Calculated properties

[PBEsol] LaLi₂Se₂I (P3̄m1): fraction of the positive thermal expansion canceled by negative-Grüneisen modes at 300 K (PBEsol) = 0.0 %, adiabatic compression heating coefficient at 300 K calculated with PBEsol = 18.3 K/GPa